## Ti3RuZn2 [P4/mmm]
r2SCAN results
a: 3.100 Å
lattice parameter c: 9.322 Å
ρ_calc: 6.958 g/cc
avg. NN distance r_NN: 2.679 Å
shortest interatomic distance: 2.655 Å

## AgCuGa2Se2Te2 [C2, #5]
r2SCAN results
a: 8.430 Å
unit-cell parameter b: 11.62 Å
lattice parameter c: 5.944 Å

## stannite Cu2SiTe4Zn [I-42m, #121], Ag_Zn, sublattice concentration 1/4
r2SCAN results
a: 5.994 Å
lattice parameter c: 11.90 Å
mean dopant-site bond length (CN = 4): 2.739 Å
relative change in mean atomic volume: 0.522 %

## AsGe2Pd6 [P31m, #157], Al_Ge, sublattice concentration 1/12
r2SCAN results
a: 6.774 Å
lattice parameter c: 3.428 Å
mean dopant-site bond length (CN = 9): 2.621 Å
relative change in mean atomic volume: -0.006 %